DFT results

Task: estimate the r2SCAN result for La2NTeF (I-4m2, tetragonal).
Answer: effective mass of electrons 0.79 mₑ

Q: What does r2SCAN give for Na2AgNbS4 (I-42m, tetragonal)?
A: The effective mass of electrons is 1.80 mₑ.

Q: What does r2SCAN+rVV10 give for C13H11Br2NO (P-1, triclinic)?
A: The effective mass of electrons is 5.30 mₑ.

Q: What does r2SCAN+rVV10 give for Cs2K2SI2 (I4/mmm, tetragonal)?
A: The effective mass of electrons is 0.40 mₑ.

Q: What does r2SCAN+rVV10 give for K2UPu2Se6 (C2/m)?
A: The effective mass of electrons is 3.00 mₑ.

Q: What does r2SCAN+rVV10 give for BaCd2As2S6 (Cmce)?
A: The effective mass of electrons is 0.41 mₑ.

Task: estimate the r2SCAN result for spinel ZnCr2Se4.
Answer: effective mass of electrons 0.27 mₑ

Q: What does r2SCAN give for K4UPu3O12 (Immm, orthorhombic)?
A: The effective mass of electrons is 2.70 mₑ.

Q: What does r2SCAN+U give for BiMnCrO6 (P42nm, tetragonal)?
A: The effective mass of electrons is 0.59 mₑ.

Task: estimate the r2SCAN+rVV10 result for Al(OH)2Br·2H2O (C2/c, monoclinic).
Answer: effective mass of electrons 0.44 mₑ

Task: estimate the r2SCAN+rVV10 result for ZnIn2Se2S2 (C2).
Answer: effective mass of electrons 0.19 mₑ

Q: What does r2SCAN+rVV10 give for CsKNaCl3 (P21/m, monoclinic)?
A: The effective mass of electrons is 0.45 mₑ.

Task: estimate the r2SCAN+rVV10 result for Ba2PaAs3 (C2/m, monoclinic).
Answer: effective mass of electrons 0.71 mₑ

Task: estimate the r2SCAN+rVV10 result for Ra2PCl (R-3m, rhombohedral).
Answer: effective mass of electrons 0.49 mₑ

Task: estimate the r2SCAN+rVV10 result for AlTaS4 (P2/m).
Answer: effective mass of electrons 0.26 mₑ

Task: estimate the r2SCAN+rVV10 result for TlSeS (C2).
Answer: effective mass of electrons 0.33 mₑ